crystal & symmetry & functional & V/N [Å³ per atom] \\
\hline
Y2Cu2Sn2Se5S & P1 & r2SCAN meta-GGA & 24.3 \\